| Crystal | Symmetry | System | Method | Result |
|---|---|---|---|---|
| Pb5Zr2Ti3O15 | Pmm2 | interstitial Li | the study of a defect (r2SCAN, against HSE06's band edges, with one trapped carrier's self-interaction removed) | defect formation energy (DFE) with E_F at the center of the band gap, under defect-favoring growth conditions 0.63 eV; interstitial formation energy at mid-gap (elemental reference) -1.63 eV |
| monoclinic C7Y4 | P21/c | Ca at an interstitial site (Ca_i) | the study of a defect (r2SCAN, against HSE06's band edges) | defect formation energy (DFE) with E_F at the center of the band gap, under defect-favoring growth conditions 2.90 eV; interstitial formation energy at mid-gap (elemental reference) 2.64 eV |
| Mg4Se3S | R3m | interstitial P | the study of a defect (r2SCAN+rVV10, against HSE06's band edges) | defect formation energy (DFE) with E_F at the center of the band gap, under defect-favoring growth conditions 2.79 eV; interstitial formation energy at mid-gap (elemental reference) 2.79 eV |
| orthorhombic perovskite calcium zirconate | - | Cl at an interstitial site (Cl_i) | the study of a defect (r2SCAN, against HSE06's band edges) | defect formation energy (DFE) with E_F at the center of the band gap, under defect-favoring growth conditions 4.09 eV; interstitial formation energy at mid-gap (elemental reference) 2.79 eV |
| Al2SnO4 | Ama2 | interstitial Na | the study of a defect (r2SCAN, against HSE06's band edges, with one trapped carrier's self-interaction removed) | defect formation energy (DFE) with E_F at the center of the band gap, under defect-favoring growth conditions 0.60 eV; interstitial formation energy at mid-gap (elemental reference) -0.99 eV |
| tetragonal ordered CdSn0.5Si0.5P2 | I-4 | Pd-for-Sn substitution (Pd_Sn) | the study of a defect (r2SCAN, against HSE06's band edges) | defect formation energy (DFE) with E_F at the center of the band gap, under defect-favoring growth conditions 2.43 eV |
| monoclinic GaTe | C2/m | interstitial H | the study of a defect (r2SCAN+rVV10, against HSE06's band edges) | defect formation energy (DFE) with E_F at the center of the band gap, under defect-favoring growth conditions 1.67 eV |
| monoclinic ScSe2 | C2/m | C at an interstitial site (C_i) | the study of a defect (r2SCAN, against HSE06's band edges) | defect formation energy (DFE) with E_F at the center of the band gap, under defect-favoring growth conditions 3.31 eV; interstitial formation energy at mid-gap (elemental reference) 3.31 eV |
| rhombohedral IrO6Sc3 | R-3 | N at an interstitial site (N_i) | the study of a defect (r2SCAN, against HSE06's band edges) | defect formation energy (DFE) with E_F at the center of the band gap, under defect-favoring growth conditions 3.92 eV; interstitial formation energy at mid-gap (elemental reference) 2.89 eV |
| Zn2SnSiN4 | Pmn21 | V on Sn's site | the study of a defect (r2SCAN, against HSE06's band edges) | defect formation energy (DFE) with E_F at the center of the band gap, under defect-favoring growth conditions 0.71 eV |
| cubic ordered InAs0.25P0.75 | P-43m | S at an interstitial site (S_i) | the study of a defect (r2SCAN+rVV10, against HSE06's band edges) | defect formation energy (DFE) with E_F at the center of the band gap, under defect-favoring growth conditions 2.16 eV; interstitial formation energy at mid-gap (elemental reference) 1.34 eV |
| Bi3Te2S | P-3m1 | interstitial Pd | the study of a defect (r2SCAN+rVV10, against HSE06's band edges) | defect formation energy (DFE) with E_F at the center of the band gap, under defect-favoring growth conditions 0.88 eV; interstitial formation energy at mid-gap (elemental reference) 0.22 eV |